monoclinic OsTlNa2Br8 in P2/m, no. 10, recoil-free γ-ray resonance absorption by osmium-189 by r2SCAN+rVV10 → Os Mössbauer isomer shift with respect to the ¹⁸⁹Ir source 1.50 mm/s
monoclinic OsK5O6 in C2/m, no. 12, recoil-free γ-ray resonance absorption by osmium-189 by r2SCAN meta-GGA → Os Mössbauer isomer shift with respect to the ¹⁸⁹Ir source -1.69 mm/s